## amorphous In-Ga-Zn-O (In:Ga:Zn = 1:3:6), Zn atom (neighbours O at 1.85, 1.90 and 2.00 Å; H at 1.81 Å; nearest metal Zn at 2.83 Å; 1.81 Å from the defect) at interstitial H (charge 0; as H on metal; nearest metals Zn at 1.8 Å, Zn at 1.8 Å, Zn at 2.1 Å, Zn at 2.4 Å and Ga at 3.0 Å)
LAK on r2SCAN geometries results
remark: a learned potential made the glass; the structure isn't a minimum in HSE06; this form is never the stable one in HSE06
net s spin on the atom (in its PAW sphere): -0.005 electrons
net p spin on the atom (in its PAW sphere): 0.014 electrons
net d spin on the atom (in its PAW sphere): 0.040 electrons

## amorphous In-Ga-Zn-O (In:Ga:Zn = 1:1:2), H atom (neighbours Ga at 1.61 Å (which has 3 O); nearest O at 2.63 and 2.90 Å) at an O vacancy holding one H (charge 0; as H on metal; the missing O was bonded to 1 In, 1 Ga and 2 Zn; nearest metals Ga at 1.8 Å, Zn at 2.3 Å, In at 2.5 Å, Zn at 2.5 Å and Ga at 3.4 Å)
HSE06 on r2SCAN geometries results
remark: a learned potential made the glass; this form is never the stable one in HSE06
net s spin on the atom (in its PAW sphere): 0.010 electrons

## amorphous In-Ga-Zn-O (In:Ga:Zn = 1:4:1), O atom (neighbours Ga at 1.86 Å (which has 5 O), Ga at 1.96 Å (5 O), Zn at 2.00 Å (5 O); 2.21 Å from the defect) at an O vacancy holding one H (charge 0; as H on metal; the missing O was bonded to 2 Ga; nearest metals Ga at 1.8 Å, Ga at 2.5 Å, Zn at 2.7 Å, Ga at 2.8 Å and Zn at 3.0 Å)
LAK on r2SCAN geometries results
remark: a learned potential made the glass; this form is never the stable one in HSE06
net s spin on the atom (in its PAW sphere): 0.009 electrons
net p spin on the atom (in its PAW sphere): 0.124 electrons

## amorphous In-Ga-Zn-O (In:Ga:Zn = 2:1:3), Zn atom (neighbours O at 1.89, 1.94 and 1.96 Å; nearest metal In at 2.97 Å; 1.82 Å from the defect) at an O vacancy (charge +1; the missing O was bonded to 2 In and 2 Zn; nearest metals In at 1.8 Å, Zn at 1.8 Å, Zn at 2.4 Å, In at 2.4 Å and Zn at 3.7 Å)
r2SCAN results
remark: a learned potential made the glass; it may ionize in a larger cell; this form is never the stable one in HSE06
net s spin on the atom (in its PAW sphere): 0.016 electrons
net p spin on the atom (in its PAW sphere): 0.031 electrons
net d spin on the atom (in its PAW sphere): 0.017 electrons